Computed values

Crystal; Space group; Case; Theory; Result
HgMg5S4Te2; R3, #146; -; v2-sregTM; electron effective mass 0.27 m0
YInGa2N4; I-4, #82; -2.4% (001) biaxial strain; DD-RSH-CAM; calculated Eg 2.9 eV
Ta3Ag; Cmmm, #65; -; revTPSS; "electronic density of states near the Fermi level (within about 0.2 eV) 0.808 states/eV per atom; mean Fermi speed 3.949 10⁵ m/s"
CaPd5; P6/mmm, #191; -; PBEsol; "electronic density of states near the Fermi level (within about 0.2 eV) 0.864 states/eV per atom; arithmetic mean of the Voigt and Reuss shear moduli 60.72 GPa; E_VRH 158.8 GPa; C11 205.8 GPa; C12 94.41 GPa; C13 94.58 GPa"